Simulation summary

Q: What does r²SCAN give for a (101̄0)-oriented surface of intermetallic Mg₃RhAg₂ (No. 164) (11.8 Å thick film)?
A: The WF is 3.73 eV.

Q: What does r2SCAN+rVV10 give for a (100)-oriented surface of calcium rhodium germanide CaRh₂Ge₂ (No. 139) (6.2 Å thick film)?
A: The WF is 4.29 eV.

Q: What does optB88-vdW give for a (001)-oriented surface of Sc₂SbSe (No. 62) (13.4 Å thick film)?
A: The WF is 2.55 eV.

Q: What does r²SCAN give for a (100)-oriented surface of lanthanum tantalum germanide LaTaGe (No. 129) (4.0 Å thick film)?
A: The WF is 3.08 eV.

Task: estimate the GGA-PBEsol result for Sc substituting for Mo (Sc_Mo) (site 4 of 5) in a sheet of Mo₅Se₈Te₂ (10% Sc-doped) (remark: doubtful).
Answer: WF 5.19 eV

Q: What does r²SCAN give for a (101)-oriented surface of intermetallic Ti₅In₄Ga (No. 123) (11.6 Å thick film)?
A: The WF is 3.66 eV.

Q: What does r²SCAN give for the (11-20) surface of TiNbCAs (P-6m2) (6.5 Å film)?
A: The WF is 4.09 eV.

Task: estimate the HSE result for a neutral Br vacancy defect (Vac_Br) (site 2 of 4) in a sheet of niobium bromide Nb₃Br₈ (supercell size: 33 atoms) (remark: doubtful).
Answer: WF 4.64 eV

Task: estimate the GGA-PBEsol result for the (110) surface of B2 ZrCo (Pm-3m) (6.7 Å film) (remark: not the ground state).
Answer: WF 3.92 eV

Q: What does GGA-PBEsol give for the (001) surface of VNiGe (Pnma) (10.5 Å film)?
A: The WF is 4.47 eV.

Task: estimate the GGA-PBEsol result for a (10-10) film of VNi3 (about 8 Å thick, with Pd for the outermost Ni).
Answer: WF 5.03 eV

Task: estimate the r²SCAN result for a (110)-oriented surface of intermetallic FeRhPd (No. 129) (5.7 Å thick film).
Answer: WF 4.74 eV

Q: What does SCAN+rVV10 give for the (001) surface of NiCuTe (P4/nmm) (11.5 Å film)?
A: The WF is 4.32 eV.

Q: What does SOGGA give for a (110)-oriented surface of Heusler NbCo₂Al (No. 225) (6.3 Å thick film)?
A: The WF is 4.43 eV.

Task: estimate the GGA-PBEsol result for the (100) surface of Zr2PtSi2Ge (Pmn21) (6.0 Å film).
Answer: WF 4.23 eV

Q: What does r²SCAN give for a (100)-oriented surface of intermetallic BaSrMg₂Bi₄ (No. 107) (9.3 Å thick film) (remark: doubtful)?
A: The WF is 3.57 eV.

Task: estimate the r²SCAN result for a (100)-oriented surface of intermetallic Ca₂Pd₂Au₃ (No. 12) (13.4 Å thick film).
Answer: WF 3.35 eV

Q: What does HSE give for a (001)-oriented surface of intermetallic TaPd₂ (No. 139) (4.2 Å thick film)?
A: The WF is 4.97 eV.

Task: estimate the LDA result for a (110)-oriented surface of intermetallic Ni₄AgAl₅ (No. 123) (8.1 Å thick film).
Answer: WF 4.87 eV

Q: What does optB88-vdW give for a (100)-oriented surface of barium nickel germanide BaNiGe (No. 62) (8.8 Å thick film)?
A: The WF is 3.17 eV.

Task: estimate the r²SCAN result for a (110)-oriented surface of titanium vanadium gallium sulfide Ti₂V₂GaS₈ (No. 44) (9.7 Å thick film).
Answer: WF 5.29 eV

Q: What does BLYP give for the (10-10) surface of HfCuZn (P-62m) (17.5 Å film)?
A: The WF is 3.14 eV.

Task: estimate the r²SCAN result for a (110) slab of intermetallic VNi₅ (slab thickness ca. 9 Å, Miller indices {311} in the underlying cubic lattice, Pd substitution at the outermost Ni positions).
Answer: WF 4.66 eV

Q: What does HISS give for a (112̄0)-oriented surface of titanium palladium nitride Ti₂PdN (No. 166) (5.9 Å thick film)?
A: The WF is 3.33 eV.